Calculated properties

1. HfTa2S2Se4 (P3m1): r2SCAN+D3(BJ) formation energy -1.16 eV/atom
2. Ca9Te2SeC9 (P-62m): PBEsol+D3(BJ) (remark: doubtful: it includes the strain energy of another functional's geometry) formation energy -0.52 eV/atom
3. Sc2Pt8Bi (P4/mmm): SevenNet-l3i5 (machine-learned potential) formation energy -0.78 eV/atom
4. Cd6S5Se (C222): r2SCAN formation energy -0.81 eV/atom